Computed values

ZrTa2Ru intermetallic (Immm) by r²SCAN => intensity reflection coefficient at 450 nm 60 %, intensity reflection coefficient at 550 nm 60 %, intensity reflection coefficient at 633 nm 61 %, intensity reflection coefficient at 650 nm 61 %
palladium copper telluride Pd3CuTe (P2_1/m) by r²SCAN => Te 5p electron count per atom (filled states) 4.0, occupied Te 5p band centre relative to E_F -5.24 eV
Sc2NiS (Cmcm) by r²SCAN => stiffness coefficient c44 58.9 GPa, stiffness coefficient c55 75.8 GPa, stiffness coefficient c66 43.0 GPa
Mg2Ag2Au intermetallic (C2/m) by r²SCAN => resistivity–mean free path product along the worst axis 11.8 ×10⁻¹⁶ Ω m²
Sr2MgPd3Ga4 intermetallic (P-4m2) by r²SCAN => average Sr Bader charge 1.39 e, average Mg Bader charge 1.45 e, average Pd Bader charge -1.09 e, average Ga Bader charge -0.24 e
strontium actinium vanadium oxide Sr3AcV2O8 (C2) by r2SCAN+U => electron band mass 1.40 m0
C30H44S4 (P-1) by r2SCAN+rVV10 => ΔH_f -0.10 eV/atom
CuGeO3 (C2/m) by r2SCAN+U+rVV10 => magnetization M 0.00 Bohr magnetons per atom
Sr3Ir2H12 (P-3m1) by r²SCAN => in-plane (ab) electron effective mass 0.78 m0, m_e* along c 1.3 m0
barium aluminum ruthenium oxide Ba2AlRuO6 (R-3m) by r2SCAN shifted to the HSE06 gap => calculated absorption edge offset above E_g 0.18 eV, direct absorption edge (α = 10 μm⁻¹) 3.00 eV, direct contribution to the absorption coefficient at 589 nm 0.00 per μm, ideal solar cell efficiency for a 0.5 μm thick absorber with direct absorption only 7.5 %
potassium titanium fluoride K3TiF6 (P-1) by r2SCAN+U shifted to the HSE06 gap => refractive index n at 56° from [100] (λ = 589 nm) 1.43, refractive index at 589 nm in a direction 39° from the b axis 1.43, n(589 nm) at 30° from c 1.44
Ag2ScInS4 (I-4) by r2SCAN shifted to the HSE06 gap => calculated absorption edge offset above E_g 0.13 eV, direct absorption edge (α = 10 μm⁻¹) 3.25 eV, direct contribution to the absorption coefficient at 589 nm 0.00 per μm, ideal solar cell efficiency for a 0.5 μm thick absorber with direct absorption only 7.5 %
Y3Mg3Ir2Pd intermetallic (P-62m) by r²SCAN => EFG V_zz (Y) 4.76 ×10²¹ V/m², quadrupole asymmetry parameter for yttrium 0.42, EFG V_zz (Mg) -0.71 ×10²¹ V/m², quadrupole asymmetry parameter for magnesium 0.22, unsigned quadrupole coupling constant (QCC) of Mg 3.41 MHz, highest pure quadrupole resonance frequency of magnesium 1.01 MHz
potassium copper magnesium selenide K2Cu2MgSe4 (C2/m) by r²SCAN => calculated E_g 0.00 eV
C16H12MnN2O4 (P-1) by r2SCAN+rVV10 shifted to the HSE06 gap => refractive index at 589 nm in a direction 43° from the b axis 1.62, refractive index n at 25° from [100] (λ = 589 nm) 1.91, n(589 nm) at 16° from c 2.20
C8H6BrN3O2 (P-1) by r2SCAN+SOC => valence-band spin splitting 0.00 meV, valence-band spin-splitting strength α_v 0.00 eV Å, spin-orbit-induced spin splitting in the conduction band 0.00 meV, coefficient α of the linear-in-k spin splitting in the conduction band 0.00 eV Å